{"compound": "Tl₃HSe₂O₈", "space_group": "C2/m", "method": "r2SCAN", "enthalpy of formation [eV/atom]": -0.9}
{"compound": "KNiAsO₄·H₂O", "space_group": "Pmn2₁", "method": "r2SCAN+U", "energy separation to the next valence band of the same spin [eV]": 0.06}
{"compound": "Li₂ZnGa intermetallic", "space_group": "F-43m", "method": "r2SCAN", "average Bader charge of Li [e]": 0.84, "average Bader charge of Zn [e]": -0.69, "average Bader charge of Ga [e]": -1.00}
{"compound": "La2MnRhO6", "space_group": "C2/m", "method": "r2SCAN+U", "slope of ln(magnetic moment) vs. ln(volume)": 0.49, "bulk modulus [GPa]": 168}
{"compound": "Rh3Zn7", "space_group": "C2/m", "method": "r2SCAN", "unscreened Drude plasma frequency ħω_p [eV]": 4.87, "minimum unscreened ħω_p over polarizations [eV]": 3.86, "ħω of the lowest plasmon [eV]": 15.03, "plasmonic quality factor −ε_1/ε_2 at 633 nm": 0.29, "solar energy absorption of an opaque layer [%]": 42, "visible light transmission (VLT) through a 10 nm film [%]": 34}
{"compound": "sodium calcium vanadium oxide NaCaVO₄", "space_group": "Cmcm", "method": "r2SCAN", "magnitude of C_Q(Ca) [MHz]": 5.30, "highest nuclear quadrupole resonance frequency of calcium [MHz]": 1.09, "vanadium electric field gradient (V_zz) [×10²¹ V/m²]": 2.10, "EFG asymmetry (V)": 0.33, "magnitude of C_Q(V) [MHz]": 2.64, "highest nuclear quadrupole resonance frequency of vanadium [MHz]": 0.559}
{"compound": "Sc₃TiC₂Se₂", "space_group": "P3m1", "method": "r2SCAN", "ε″ (interband, 3 eV)": 9.5, "ε″ (interband, 5 eV)": 9.5}
{"compound": "Ca3Al2", "space_group": "C2/c", "method": "r2SCAN", "ε″ (interband, 0.5 eV)": 35, "ε″ (interband, 0.75 eV)": 35, "ε″ (interband, 1 eV)": 31, "ε″ (interband, 1.25 eV)": 42, "ε″ (interband, 1.5 eV)": 25, "ε″ (interband, 2 eV)": 12}
{"compound": "NbFe₄Pt intermetallic", "space_group": "F-43m", "method": "r2SCAN", "niobium site moment [μ_B]": -0.81, "iron site moment [μ_B]": 2.61, "platinum site moment [μ_B]": 0.26}
{"compound": "chromium zirconium tin oxide CrZrSnO₆", "space_group": "P4₂nm", "method": "r2SCAN+U", "Cr 3d PDOS per atom integrated over occupied states": 3.9, "band center ε_3d − E_VBM of occupied Cr states [eV]": -2.83, "Zr 4d PDOS per atom integrated over occupied states": 1.7, "band center ε_4d − E_VBM of occupied Zr states [eV]": -3.50, "Sn 5s PDOS per atom integrated over occupied states": 0.6, "band center ε_5s − E_VBM of occupied Sn states [eV]": -6.70}
{"compound": "Ba4CaCu2V4F28", "space_group": "C2", "method": "r2SCAN+U", "average Bader charge of Ba [e]": 1.77, "average Bader charge of Ca [e]": 1.71, "average Bader charge of Cu [e]": 1.40, "average Bader charge of V [e]": 2.27, "average Bader charge of F [e]": -0.74}
{"compound": "barium lanthanum manganese oxide BaLa₄Mn₅O₁₅", "space_group": "C2/m", "method": "r2SCAN+U", "electronic DOS at the Fermi energy [per eV per atom]": 0.079}
{"compound": "delta′-niobium nitride", "space_group": "P6₃/mmc", "method": "r2SCAN", "ε″ (interband, 3 eV)": 23, "ε″ (interband, 5 eV)": 8.3}
{"compound": "Ta₂FeNi intermetallic", "space_group": "Amm2", "method": "r2SCAN", "plasma energy [eV]": 2.25, "√⟨v_F²⟩ [×10⁵ m/s]": 3.04, "λ × ρ_0 [×10⁻¹⁶ Ω m²]": 34.7, "minimum unscreened plasma frequency [eV]": 1.82, "maximum plasma energy ħω_p [eV]": 2.59, "ρ × λ (best axis) [×10⁻¹⁶ Ω m²]": 27.1}
{"compound": "BaMg₃In₂ intermetallic", "space_group": "C2/m", "method": "r2SCAN", "unscreened Drude plasma frequency ħω_p [eV]": 3.47, "minimum unscreened ħω_p over polarizations [eV]": 2.79, "ħω of the lowest plasmon [eV]": 10.22, "plasmonic quality factor −ε_1/ε_2 at 633 nm": 0.21, "solar energy absorption of an opaque layer [%]": 39, "visible light transmission (VLT) through a 10 nm film [%]": 22}
{"compound": "ZnVO(PO₄)", "space_group": "C2/c", "method": "r2SCAN+U", "computed minimum direct energy gap [eV]": 1.37}
{"compound": "LiGeN", "space_group": "P6₃mc", "method": "r2SCAN+rVV10", "magnitude of C_Q(Ge) [MHz]": 77.6, "highest nuclear quadrupole resonance frequency of germanium [MHz]": 12.9, "nitrogen electric field gradient (V_zz) [×10²¹ V/m²]": -2.24, "EFG asymmetry (N)": 0.00, "magnitude of C_Q(N) [MHz]": 1.11, "highest nuclear quadrupole resonance frequency of nitrogen [MHz]": 0.832}
{"compound": "Y₆As₂PS₃", "space_group": "C2/m", "method": "r2SCAN", "average Bader volume of Y [Å^3]": 15.4, "average Bader volume of As [Å^3]": 31.9, "average Bader volume of P [Å^3]": 30.4, "average Bader volume of S [Å^3]": 28.5}
{"compound": "Sc₂NiPt intermetallic", "space_group": "P4/mmm", "method": "r2SCAN", "Sc 3d PDOS per atom integrated over occupied states": 1.9, "mean energy of the filled scandium 3d states measured from the Fermi level [eV]": -2.62, "Ni 3d PDOS per atom integrated over occupied states": 8.9, "mean energy of the filled nickel 3d states measured from the Fermi level [eV]": -1.90, "Pt 5d PDOS per atom integrated over occupied states": 9.0, "mean energy of the filled platinum 5d states measured from the Fermi level [eV]": -4.11}
{"compound": "Pd₈PtBi₂ intermetallic", "space_group": "Immm", "method": "r2SCAN", "average Bader charge of Pd [e]": -0.13, "average Bader charge of Pt [e]": -0.28, "average Bader charge of Bi [e]": 0.67}
{"compound": "gadolinium americium vanadium oxide GdAmV₂O₈", "space_group": "I-4m2", "method": "r2SCAN", "Gd-site μ_spin magnitude (incl. SOC) [μ_B]": 6.85, "Am-site μ_spin magnitude (incl. SOC) [μ_B]": 5.21}
{"compound": "C₅H₁₆NO₅P", "space_group": "P-1", "method": "r2SCAN+rVV10", "shear modulus of elasticity [GPa]": 6.3, "elastic modulus (E) [GPa]": 16.9, "Poisson ratio (ν)": 0.33, "mass density [g/cm3]": 1.51, "bulk modulus [GPa]": 13.2, "universal elastic anisotropy (A_U)": 4.2}
{"compound": "potassium scandium neptunium chloride KScNpCl₆", "space_group": "C2/c", "method": "r2SCAN+U", "formation energy relative to the convex hull [meV per atom]": 51, "mass density [g/cm3]": 3.15}
{"compound": "TbCoSn₂ intermetallic", "space_group": "P-1", "method": "r2SCAN", "size of the spin moment μ_S per cobalt atom with spin-orbit interaction, neglecting 4f moments [μ_B]": 1.11}